First-principles data

Calculations on substitutional Se on the O site in MgAl$_{2}$O$_{4}$ spinel (space group #227) with r²SCAN yield a QTAIM charge of the Se atom with the defect in the +4 charge state of 0.76 e, a QTAIM charge of the Se atom with the defect in the +1 charge state of -0.98 e and a QTAIM charge of the Se atom with the defect in the 0 charge state of -1.59 e.

Calculations on substitutional Se on the O site in rhombohedral YOF (space group #166) with r²SCAN yield a QTAIM charge of the Se atom with the defect in the +6 charge state of 1.99 e, a QTAIM charge of the Se atom with the defect in the +4 charge state of 0.81 e, a QTAIM charge of the Se atom with the defect in the +2 charge state of -0.17 e, a QTAIM charge of the Se atom with the defect in the 0 charge state of -1.19 e, a QTAIM charge of the Se atom with the defect in the -1 charge state of -1.21 e and a QTAIM charge of the Se atom with the defect in the -2 charge state of -1.23 e.